First-principles data

Crystal; Space group; Case; Theory; Remark; Formation energy E_f [eV]
Ga8Te3SeS4; P1; neutral S-on-Te antisite (site 3 of 3), 32-atom cell, from the pure elements; PBEsol+D3(BJ); doubtful: it includes the strain energy of another functional's geometry; -0.63
Ru7IrSi8; Fmmm; neutral Ru vacancy (site 3 of 3), 32-atom cell, from the pure elements; DFT-PBEsol; -; 1.79